{"compound": "W2CoAg", "space_group": "Pmm2, orthorhombic", "system": "at p = 8 GPa", "method": "EAM (force field)", "mean atomic volume [Å^3/atom]": 15.3}
{"compound": "CePt2P2", "space_group": "I4/mmm, tetragonal", "method": "PET-OMat-S (machine-learned potential)", "mean atomic volume [Å^3/atom]": 17.4}